Calculated properties

Within r2SCAN+rVV10, a surface Ni atom (bonded to 4 Si, and to Mo of the adsorbate; 0.1 Å below the adsorbate-free surface's top heavy atom) beside reacted MoF6 (split into F4Mo (on Ni and Si) and 2 × F (on Si)) on bare, unpassivated NiSi(010) (space group No. 62, Pnma setting, b shortest) (θ = 0.89 nm⁻²) (remark: the thin slab distorts; the surface is metastable, as it has a lower form; other products may be lower) is found to have a distance from Ni to its nearest bonded Si neighbour of 2.28 angstrom, a max. Ni-Si bond distance of 2.42 angstrom and a Ni–Mo(ads) bond length of 2.78 angstrom.